PET-OMat-S (machine-learned potential) run on tetragonal Al₂AgPd in P4/mmm, No. 123 finished: bulk modulus K = 117 GPa
GGA-PBEsol run on tetragonal Ag₂PdTi₃ in P4/mmm, No. 123 finished: E_f = -0.15 eV atom⁻¹
PET-OMat-S (machine-learned potential) run on tetragonal GaIn₄N₅ in I4̄, No. 82 finished: atomic volume = 15.1 Å³ per atom
r²SCAN run on orthorhombic ZnPtRuY₂ in Imm2, No. 44 finished: N(E) within ~0.2 eV of EF = 0.494 states/eV per atom
LDA run on cubic PtCo₄Hf in F4̄3m, No. 216 finished: net magnetic moment μ = 0.93 μB/atom
HSE run on TiCr5 in C2/m, -2.4% biaxial strain in the (010) plane (remark: without LO-TO splitting) finished: highest phonon wavenumber at q = 0 (without LO–TO splitting) = 394 cm-1
r²SCAN run on CsRbBr2 in P-6m2, 1 + 1 superlattice finished: ε∞ (isotropic average) = 2.445, long-wavelength refractive index n∞ averaged over polarisation directions = 1.564, birefringence n∥ − n⊥ relative to the optic axis = 0.031
GGA-PBEsol run on SrAgSi in I-4m2 finished: in-plane ρλ product = 22.96 10⁻¹⁶ Ω m², ρλ along the c-axis = 22.23 10⁻¹⁶ Ω m², Poisson's ratio from the Hill-averaged bulk and shear moduli = 0.315, polycrystalline longitudinal sound velocity = 4.155 km/s, transverse acoustic velocity vT in polycrystalline form = 2.161 km/s, Debye characteristic temperature from elastic data = 248.7 K
HSEsol run on CrAu8 in I4/mmm finished: N(E) within ~0.2 eV of EF = 0.238 states/eV per atom, DOS spin polarization near EF = -8.81 %, largest atomic spin magnetic moment = 4.081 Bohr magnetons
BEEF-vdW run on triclinic AlBrI₂ in P1̄, No. 2 finished: calculated direct gap Eg,dir = 3.215 eV
PET-OMAD-S (machine-learned potential) run on monoclinic PbSn₂Ca₃Te₆ in C2/m, No. 12, +1% biaxial strain in the (001) plane finished: strain energy per atom = 1.598 meV per atom, average in-plane stress (tensile positive) = 0.797 GPa
GGA-PBEsol run on monoclinic CdBa₂B₂O₆ in C2/m, No. 12 (remark: without LO-TO splitting) finished: highest phonon wavenumber at q = 0 (without LO–TO splitting) = 1219 cm-1